Simulation summary

tetragonal SnFe2S4 (space group P-42m); DFT-r2SCAN; maximum local magnetic moment 3.16 μB; spontaneous magnetization 0.00 T; energy change from FM to the most stable non-FM ordering -200 meV per magnetic atom
hexagonal BaGaBO3F2 (space group P6_3/m); DFT-HSE06; computed lowest direct bandgap 7.59 eV